Y2PtZrO6 [C2/m] was studied in HSE06, where its theoretical minimum direct energy gap equals 2.92 eV and its bandgap calculated with spin–orbit coupling (SOC) equals 2.64 eV.

Sr3PbPoTe3 [Pm-3m] was studied in HSE06 with spin-orbit coupling, where its ΔEg (smallest vertical gap minus band gap, HSE06 with SOC) equals 0.42 eV and its HSE06 band gap reduction due to spin-orbit coupling equals 1.59 eV.

Within PBEsol, TaPtAs [Pnma] is found to have a formation enthalpy of -0.29 eV per atom.

Within r2SCAN+DMFT at 600 K with a fixed double counting, paramagnetic, Ni2Pd7Sb [P4/nmm, tetragonal] (double counting: fixed, bands: r2scan, kelvin: 600) is found to have a DMFT gap in the paramagnetic phase of 0.0 eV, a largest long-time local moment (z component, paramagnetic DMFT) of 0.63 μ_B and a maximum instantaneous local moment along a single axis (DMFT) of 1.06 μ_B.